Task: estimate the PBEsol+D3 result for Mg2SnSiN4 (No. 82) ((001) in-plane biaxial strain of -4.5%).
Answer: volume 11.9 Å³ per atom